Computed values

Task: estimate the DFT-r2SCAN result for the (1 0 0) surface plane of In3BiTe4 in I4/mmm, #139 (film thickness 9.4 Å).
Answer: work function Φ 4.36 eV

Task: estimate the DFT-r2SCAN result for an atomically thin sheet of AuTlBr4 in C2/m, #12 (thickness of 3 layers).
Answer: calculated band gap 0.99 eV

Q: What does DFT-r2SCAN give for PdGaO2 in P63/mmc, #194?
A: The formation enthalpy is -1.46 eV per atom.

Task: estimate the HSEsol result for Ga12Al6O2N13As3 in P31m, #157 (middle pair) (remark: doubtful: it includes the strain energy of another functional's geometry).
Answer: pair association energy (negative favors association) -2.627 eV

Task: estimate the PET-OMAD-S (machine-learned potential) result for substitutional W on the Sc site (W_Sc) (14-fold site) in Sc4PtCu2Ga in R-3m, #166 (1 out of 16).
Answer: substitution energy E_sub 2.85 eV

Q: What does DFT-PBEsol give for VSnS4 in Imma, #74?
A: The DOS within ~0.4 eV of EF is 0.497 states/eV per atom, the spin polarization around the Fermi energy is 27.16 %, the VRH shear modulus G is 24.78 GPa, the isotropic Young's modulus in the Voigt–Reuss–Hill (VRH) scheme is 61.34 GPa, the largest local spin magnetic moment μ_spin is 0.644 Bohr magnetons and the Poisson's ratio (Voigt–Reuss–Hill average) is 0.238.

Q: What does DFT-HSE06 give for substitutional Si on the Mg site (Si_Mg) in MgVO3 in Cmcm, #63 (1 out of 6)?
A: The calculated HOMO-LUMO gap is 0.707 eV, the cell spin magnetic moment is 8 Bohr magnetons and the largest local spin magnetic moment μ_spin is 1.561 Bohr magnetons.

Task: estimate the rVV10 result for AgGaP2S6 in C2, #5 (remark: without LO-TO splitting).
Answer: highest phonon wavenumber at q = 0 (without LO–TO splitting) 513 cm⁻¹

Task: estimate the DFT-PBEsol result for TiMoN2 in P63/mmc.
Answer: DOS within ~0.4 eV of EF 0.403 states/eV per atom

Q: What does DFT-PBEsol give for a neutral La vacancy defect (v_La) (site 2 of 3) in La6OsI10 in P-1, #2 (vs. pure elements, 34 atoms/cell)?
A: The E_f is 2.19 eV.

Task: estimate the DFT-r2SCAN result for Ca3MgNb2N6 in P1, #1.
Answer: V/N 14.9 A^3/atom

Q: What does DFT-r2SCAN give for B substituting for C (next to 3 Nb and 3 Zr) in ZrNb3Al2C2 in P3m1 (1 in 8)?
A: The unit cell dimension a is 3.159 Å, the c is 14.14 Å, the doped-site bond distance d_avg, averaged over the 6 nearest neighbours is 2.261 Å and the per-atom volume change ΔV/V0 is 0.739 %.